Simulation summary

ZnInGaO4 in R3m, Co on Zn's site, ordered model, charge +1, 4 unpaired electrons by DFT-r2SCAN -> Co–O distance (5th nearest O atom) 2.32 Å, k_stretch(Co–O) for the 5th nearest O -0.9 eV/Å²
monoclinic hafnium oxide in P21/c, #14, cobalt replacing hafnium, defect charge -2, spin magnetic moment 3 μB by DFT-HSE06 -> Co–O distance (4th nearest O atom) 2.20 Å, k_stretch(Co–O) for the 4th nearest O 0.1 eV/Å², Co–O distance (5th nearest O atom) 2.25 Å, k_stretch(Co–O) for the 5th nearest O -0.1 eV/Å², Co–O distance (6th nearest O atom) 2.27 Å, k_stretch(Co–O) for the 6th nearest O -0.7 eV/Å²